DFT-HSE06 run on tetragonal FeCoNi2 in #123, +2% equibiaxial strain in (001), other strain components zero (remark: without LO-TO splitting) finished: highest zone-center phonon frequency = 278 cm⁻¹
DFT-HSE06 run on rhombohedral CdHg4SeTe4 in #160, under biaxial strain of +3% in the (11-20) plane finished: energy relative to the unstrained cell = 13.38 meV/atom, mean in-plane stress, positive in tension = 2.079 GPa
rev-vdW-DF2 run on monoclinic MgZnGe2As4 in #7 (remark: doubtful: it includes the strain energy of another functional's geometry) finished: formation energy = -0.17 eV per atom
DFT-HSE06 run on Hf3TaAl2C2 in P3m1 finished: density of states within about 0.2 eV of the Fermi level = 0.224 states/eV per atom